Simulation summary

## clean Rh(111), surface Rh atom (bonded to 9 Rh, and to C of the adsorbate; 0.1 Å above the adsorbate-free surface's top heavy atom) beside the adsorbed product of the step RuCp2 → Ru(C5H5)* + C5H5*, surface concentration Γ = 1.01 nm⁻²
r²SCAN ΔSCF on r²SCAN+rVV10 geometries results
remark: its lab check passed, but had no case like this; the product may have lower forms
Rh 3d5/2 BE (vs. EF, one-point calibration to experiment): 307.02 eV
Rh 3d5/2 chemical shift referenced to the substrate's own Rh 3d5/2 line: -0.20 eV
initial-state term of ΔEB(Rh 3d5/2) relative to the substrate line: -0.39 eV
ΔBE_final(Rh 3d5/2) vs. substrate peak: 0.19 eV